monoclinic sodium hydroxide(010) surface, 8.4 Å slab by PBEsol => ionization energy 4.22 eV
TlGaSSe, 2D form by PBE+D3(BJ) (remark: doubtful) => ionization energy 5.28 eV